Computed values

Experimentally, Cd0.75Hg0.25Te (alloy, F-43m) has an optical gap of 1.03 eV (film, electrodeposited, annealed at 300 C, optical absorption). With GW (G₀W₀@r2SCAN), we obtain for Cd3HgTe4 (P-43m) a calculated E_gap of 1.23 eV.

With r2SCAN+rVV10, we obtain for ErLiS2 (R-3m) (remark: 4f levels left out) a calculated E_gap of 2.31 eV.